First-principles data

Calculations on InBi₂K₂RbS₆ in P-3m1 with r²SCAN+rVV10 yield a modulus of rigidity (G) of 25 GPa and a modulus of elasticity of 64 GPa.

Calculations on Na₅AlP₂O₈F₂ in P-3 with DFT-r2SCAN yield a modulus of rigidity (G) of 45 GPa and a modulus of elasticity of 113 GPa.